DFT results

Cs2Li2ZrSe4 [C222], neutral cesium vacancy, supercell size: 36 atoms, reference: pure elements; GAM (remark: doubtful: it includes the strain energy of another functional's geometry); formation energy E_f: 2.77 eV
Sr2SiO4 [Fddd], (001) face, 9.7 Å slab; rigid-ion Morse (force field); γ_surf: 0.82 J m-2
Ni8Ga2Sb [C2/m], (001) face, 10.9 Å slab; r²SCAN; γ_surf: 2.10 J m-2
Mg14ZnGa [P-6m2], neutral zinc interstitial, 48 atoms per supercell; r²SCAN; maximum atomic displacement in the host lattice: 1.201 Å
2H delafossite CuAlO2, zirconium on the copper site, sublattice concentration 1/8; HSE06 (remark: doubtful: the moment doesn't fit the electron count, so bands are partly filled on this k-mesh); calculated widest band gap in the vicinity of the Fermi level: 0.832 eV; calculated energy gap between occupied and unoccupied states: 0.000 eV; net μ_spin per cell: 1.5 Bohr magnetons; largest single-site spin moment (m_max): 0.608 Bohr magnetons
LaPt4CuGa2 [R-3m], Si substituting for Ga, 1 in 8; HSE06; electronic density of states near the Fermi level (within about 0.4 eV): 0.330 states/eV per atom
NaBi2TaO6 [R3], Zr substituting for Ta, 1 in 4; HSE03; calculated widest band gap in the vicinity of the Fermi level: 2.891 eV; calculated energy gap between occupied and unoccupied states: 0.747 eV; net μ_spin per cell: 1 Bohr magnetons; largest single-site spin moment (m_max): 0.167 Bohr magnetons
W3SeS [Cmcm]; rVV10; calculated band gap: 0.00 eV